* Cu(001) on top of baddeleyite-type HfO2(111): r2SCAN+rVV10 (remark: this method failed a lab check: a work of adhesion's change between two substrates) work of separation 1.05 J/m², work of adhesion (at most twice the metal's surface energy) 1.05 J/m², contact angle 119 degrees